| formula | space group | case | theory | remark | result |
|---|---|---|---|---|---|
| NdGaO3 | Pnma | at 300 K | r2SCAN meta-GGA | - | median free path (heat carriers) 48 nm; median speed (heat carriers) 3.0 km/s; median lifetime (heat carriers) 15 ps |
| FeNbF6 | P-1 | - | r2SCAN+U | - | percent change of axes for 1 percent of volume (a) 0.64; percent change of axes for 1 percent of volume (b) 0.56; percent change of axes for 1 percent of volume (c) 0.06 |
| C16H20CaO12P2 | P-1 | - | r2SCAN+rVV10 | - | highest phonon frequency 3565 cm-1; highest longitudinal phonon frequency at gamma 3559 cm-1; mean phonon frequency 1065 cm-1; Debye temperature of the mean phonon frequency 2042 K; widest phonon gap 1043 cm-1; zero point energy 198.0 meV/atom |
| double perovskite LiSr2ReO6 | I4/m | p-type conduction | r2SCAN with spin–orbit coupling | - | Seebeck coefficient at 600 K (doping 1e+18 per cm³) 843 μV/K; Seebeck coefficient at 600 K (doping 1e+19 per cm³) 644 μV/K; Seebeck coefficient at 600 K (doping 1e+20 per cm³) 446 μV/K; Seebeck coefficient at 600 K (doping 1e+21 per cm³) 249 μV/K |
| SrAs | P-6m2 | - | HSE06 hybrid DFT | - | electronic permittivity 7.92; refractive index 2.81; birefringence 1.046; reflectance below the gap 0.226; electronic polarisability 10.2 Å³ per formula unit |
| KSb2(PO4)(SO4)2 | P-1 | p-type conduction | r2SCAN with spin–orbit coupling | The holes are so heavy that they may hop rather than move in bands, which the calculation assumes | Seebeck coefficient at 300 K (doping 1e+18 per cm³) 716 μV/K; Seebeck coefficient at 300 K (doping 1e+19 per cm³) 518 μV/K; Seebeck coefficient at 300 K (doping 1e+20 per cm³) 319 μV/K; Seebeck coefficient at 300 K (doping 1e+21 per cm³) 118 μV/K |
| RhSbS3 | Pnma | at 300 K | r2SCAN meta-GGA | - | median speed (heat carriers along the worst direction) 1.5 km/s; median lifetime (heat carriers along the worst direction) 25 ps |
| thulium oxide iodide (TmOI) | P4/nmm | at 300 K | r2SCAN+rVV10 | - | cubic forces at classical thermal displacements percent of harmonic 14; four phonon percent of heat carrying phonons scattering 11; tunnelling percent of conductivity 2 |